formula  symmetry  functional  density ρ [g/cm3]  mean nearest-neighbor separation [Å]  a-axis lattice constant [Å]  Pb-site bond length averaged over the 3 nearest neighbours [Å]
mercury lead sulfide HgPbS  P3m1, No. 156  r2SCAN+rVV10  8.712  2.894  4.179  2.790